CdCl2-type nickel iodide (space group R3̄m)
functional: BLYP
remark: it relaxed far from the starting structure
electronic permittivity: 4.33

langasite-type STGS
functional: revPBE+D3
electronic permittivity: 3.42